Simulation summary

## wurtzite AlN in P63mc, O on N's site next to Ti on Al's site, charge -1, spin 3/2, about C1 symmetry, nucleus: Al with 1 O at 1.80 Å and 3 N at 1.86 to 1.88 Å, 3.21 Å from the atom with the most spin
hybrid DFT (HSE06) results
remark: the isotropic part lacks core polarization
smallest-magnitude principal value of the ²⁷Al hyperfine tensor: 7.59 MHz
aluminum-27 A-tensor principal value ranked second by magnitude: 7.89 MHz
²⁷Al principal hyperfine constant Aii (largest in magnitude): 9.44 MHz

## diamond-cubic Ge in Fd-3m, Al on Ge's site next to N on Ge's site, at the measured lattice, charge -1, spin 1/2, about Cs symmetry, nucleus: Al with 1 N at 1.90 Å and 3 Ge at 2.49 to 2.54 Å, part of the defect, 3.61 Å from the atom with the most spin
hybrid DFT (HSE06) results
remark: this charge is never the stable one; the isotropic part lacks core polarization
smallest-magnitude principal value of the ²⁷Al hyperfine tensor: -5.11 MHz
aluminum-27 A-tensor principal value ranked second by magnitude: -7.01 MHz
²⁷Al principal hyperfine constant Aii (largest in magnitude): -7.51 MHz

## β-Ga2O3 in C2/m, Al on Ga's site next to Zn on Ga's site, charge +1, spin 1, on the Ga site with 4 O at a mean 1.84 Å and the Ga site with 6 O at a mean 2.00 Å, about C1 symmetry, nucleus: Al with 6 O at 1.87 to 1.99 Å, part of the defect, 1.97 Å from the atom with the most spin
hybrid DFT (HSE06) results
remark: the isotropic part lacks core polarization
smallest-magnitude principal value of the ²⁷Al hyperfine tensor: -7.18 MHz
aluminum-27 A-tensor principal value ranked second by magnitude: -8.52 MHz
²⁷Al principal hyperfine constant Aii (largest in magnitude): -8.84 MHz

## alpha-Al2O3 in R-3c, Ge–Y defect pair (Ge_{Al}–Y_{Al}), charge 0, spin 1/2, about C3 symmetry, nucleus: Al with 6 O at 1.84 to 1.99 Å, 3.49 Å from the atom with the most spin, mean of 3 alike
hybrid DFT (HSE06) results
remark: this charge is never the stable one; the isotropic part lacks core polarization
smallest-magnitude principal value of the ²⁷Al hyperfine tensor: 3.40 MHz
aluminum-27 A-tensor principal value ranked second by magnitude: 3.75 MHz
²⁷Al principal hyperfine constant Aii (largest in magnitude): 5.83 MHz

## HfSiO4 in I41/amd, Al on Si's site next to N on O's site, charge +3, spin 1/2, about C1 symmetry, nucleus: Al with 4 O at 1.70 to 1.81 Å, part of the defect, 2.91 Å from the atom with the most spin
hybrid DFT (HSE06) results
remark: the isotropic part lacks core polarization
smallest-magnitude principal value of the ²⁷Al hyperfine tensor: 0.84 MHz
aluminum-27 A-tensor principal value ranked second by magnitude: -1.19 MHz
²⁷Al principal hyperfine constant Aii (largest in magnitude): -1.31 MHz